DFT results

Within phonons alone in PBEsol, at 300 K, BaNi2Si in P63/mmc is found to have a 300 K mean free path of conduction electrons of 4.7 nm.
Within phonons alone in PBEsol, at 300 K, LiMgPdPt in #216 is found to have a 300 K mean free path of conduction electrons of 40.7 nm.